Computed values

## C13H12ClNO2 (space group P-1)
r²SCAN+rVV10 results
modulus of rigidity (G): 5.6 GPa
Young's modulus: 14.4 GPa
Poisson coefficient: 0.29
density: 1.51 g cm⁻³
bulk modulus of elasticity: 10.9 GPa
universal elastic anisotropy (A_U): 1.4

## RbTe₂O₆ (space group Fd-3m)
r2SCAN results
ε_1 at 633 nm: -0.46
imaginary part of the relative permittivity at 633 nm: 0.75

## La₃Cu₂Zn₇ (space group R-3m)
r2SCAN results
average QTAIM atomic volume of La: 23.0 Å3
average QTAIM atomic volume of Cu: 15.7 Å3
average QTAIM atomic volume of Zn: 18.0 Å3

## YHI (space group R-3m)
r²SCAN+rVV10 results
formation energy: -1.20 eV/atom

## Cs₂Pb₂TeS₂ (space group C2/m)
r²SCAN+rVV10 results
energy separation between the two highest valence bands: 0.21 eV

## Pt₅Al (space group C2/m)
r2SCAN results
shortest Pt–Al distance: 2.62 angstrom
shortest Pt–Pt bond length: 2.72 angstrom

## La6RhAu2 (space group P21/c)
r2SCAN results
electronic density of states N(E_F) with SO coupling: 0.99 per eV per atom

## Lu2Cu2In (space group P4/mbm)
r2SCAN results
modulus of rigidity (G): 42.4 GPa
Young's modulus: 109 GPa
Poisson coefficient: 0.29
density: 9.99 g cm⁻³
bulk modulus of elasticity: 86.1 GPa
universal elastic anisotropy (A_U): 0.50

## ScIrCuSn (space group F-43m)
r2SCAN results
ε_1 at 633 nm: 2.8
imaginary part of the relative permittivity at 633 nm: 14

## Sc₆PTe₅ (space group C2/m)
HSE06 results
largest absolute integrated magnetization in any Sc atomic sphere: 0.12 Bohr magnetons

## CoMnSc₂O₆ (space group P2₁/c)
HSE06 results
largest absolute integrated magnetization in any Mn atomic sphere: 2.67 Bohr magnetons
largest absolute integrated magnetization in any Co atomic sphere: 2.57 Bohr magnetons

## HgCoPu₂O₈ (space group Cmmm)
r²SCAN+U shifted to the HSE06 gap results
index of refraction for a-polarized light (589 nm): 2.76
real part of the refractive index for E ∥ b at 589 nm: 2.76
n (E ∥ c, λ = 589 nm): 2.81

## C₁₀H₁₄ (space group P2₁/c)
HSE06 results
calculated direct band gap: 4.88 eV
calculated energy gap including spin-orbit interaction: 4.88 eV

## BaAuGa₂Si (space group Imm2)
r2SCAN results
electron occupation of the 5p subshell per barium atom: 5.9
centroid of the occupied Ba 5p PDOS (E_F = 0): -13.40 eV
electron occupation of the 5d subshell per gold atom: 9.6
centroid of the occupied Au 5d PDOS (E_F = 0): -4.92 eV
electron occupation of the 4s subshell per gallium atom: 1.2
centroid of the occupied Ga 4s PDOS (E_F = 0): -6.42 eV

## ZrAgZn₁₀ (space group Pmmm)
r2SCAN results
density of states at the Fermi energy: 0.23 per eV per atom

## Rb3PbMg2F9 (space group P-3m1)
r2SCAN results
shortest Mg–F distance: 1.98 angstrom
shortest Pb–F distance: 2.40 angstrom
shortest Rb–F distance: 2.96 angstrom